First-principles data

Experimentally, SiO2 (amorphous) has an ionisation energy of 9.4 eV. When the (1 1 0) surface of stishovite (silica) in P42/mnm, No. 136 (6.0 Å film) is calculated with HSE06@PBE, the valence band maximum below the vacuum level is 9.50 eV.